Simulation summary

compound, symmetry, method, remark, result
tetragonal Y4RhAu3 intermetallic, P4/mmm, DFT (r2SCAN), -, ⟨V_Bader⟩(Y) 15.3 Å3; ⟨V_Bader⟩(Rh) 27.3 Å3; ⟨V_Bader⟩(Au) 29.8 Å3
orthorhombic Pd8AuSi2 (palladium gold silicide), Immm, DFT (r2SCAN), -, ρλ product along the least favorable axis 17.2 ×10⁻¹⁶ Ω m²
monoclinic Ca8Au2Ga intermetallic, Cm, DFT (r2SCAN), -, ⟨V_Bader⟩(Ca) 20.0 Å3; ⟨V_Bader⟩(Au) 62.4 Å3; ⟨V_Bader⟩(Ga) 66.1 Å3
hexagonal Mg3PtGa3Si2 (magnesium platinum gallium silicide), P-62m, DFT (r2SCAN), -, occupation n_3p per Si atom 3.6; EF-referenced center of mass of the occupied Si 3p partial DOS -3.13 eV
monoclinic Ba2 Ge1 O10 Si3, P2_1, DFT (r2SCAN), -, mean atoms-in-molecules (AIM) charge on Ba 1.69 e; mean atoms-in-molecules (AIM) charge on Ge 2.49 e; mean atoms-in-molecules (AIM) charge on Si 3.32 e; mean atoms-in-molecules (AIM) charge on O -1.58 e
Ca2H3I, P-3m1, r2SCAN shifted to the HSE06 gap, -, refractive index for 589 nm light polarised normal to the c axis 2.26; index of refraction along c at a wavelength of 589 nm 2.17
RhPt9Ga2, P4/mmm, DFT (r2SCAN), -, shear modulus 66.3 GPa; Young modulus 183 GPa; ν 0.38; ρ 18.5 g/cm³; incompressibility K 246 GPa; elastic anisotropy index Aᵁ 0.22
tetragonal HfZr9Al2 intermetallic, P4/mmm, DFT (r2SCAN), -, ρλ product along the least favorable axis 25.8 ×10⁻¹⁶ Ω m²
Mg3Pd2CuIn3, P-62m, DFT (r2SCAN), -, mean atoms-in-molecules (AIM) charge on Mg 1.57 e; mean atoms-in-molecules (AIM) charge on Pd -1.58 e; mean atoms-in-molecules (AIM) charge on Cu -0.71 e; mean atoms-in-molecules (AIM) charge on In -0.29 e
RbBiNiCl6, P312, r2SCAN+U+rVV10, -, electric field gradient (EFG) Vzz at rubidium nuclei -2.57 ×10²¹ V/m²; electric field gradient asymmetry η at the rubidium nucleus 0.00; absolute value of the nuclear quadrupole coupling constant of rubidium 8.30 MHz; highest zero-field quadrupole resonance frequency of the Rb nuclei 4.15 MHz; electric field gradient (EFG) Vzz at bismuth nuclei 4.50 ×10²¹ V/m²; electric field gradient asymmetry η at the bismuth nucleus 0.00
orthorhombic CsRbCdGe (cesium rubidium cadmium germanide), Amm2, DFT (r2SCAN), -, cell volume per atom 39.7 Å3/atom
cubic Rh7Sn intermetallic, Fm-3m, DFT (r2SCAN), -, elastic stiffness constant C11 369 GPa; elastic stiffness constant C12 193 GPa; elastic stiffness constant C44 163 GPa
CaSn2S4, Pnma, r2SCAN+rVV10, -, electric field gradient (EFG) Vzz at calcium nuclei 0.81 ×10²¹ V/m²; electric field gradient asymmetry η at the calcium nucleus 0.17; absolute value of the nuclear quadrupole coupling constant of calcium 0.804 MHz; highest zero-field quadrupole resonance frequency of the Ca nuclei 0.172 MHz
cubic Ti3AuO (titanium gold oxide), Pm-3m, DFT (r2SCAN), "metallic, and in good metals electrons carry most of the heat", "bulk modulus divided by modulus of rigidity 2.17; longitudinal speed of sound 5.83 km/s; sound velocity vT (shear mode) 3.12 km/s; Debye velocity 3.48 km/s; Debye temperature θD 431 K; κph,min 1.2 W/m·K"
orthorhombic KNiPu2S4 (potassium nickel plutonium sulfide), Cmcm, DFT (r2SCAN), -, shortest Ni–S bond length 2.28 angstrom; shortest Pu–S bond length 2.71 angstrom; shortest K–S bond length 3.22 angstrom
tetragonal Ti3Ru2Pt intermetallic, P4/mmm, DFT (r2SCAN), -, elastic stiffness constant C11 324 GPa; elastic stiffness constant C12 164 GPa; elastic stiffness constant C13 172 GPa; elastic stiffness constant C33 323 GPa; elastic stiffness constant C44 79.3 GPa; elastic stiffness constant C66 84.7 GPa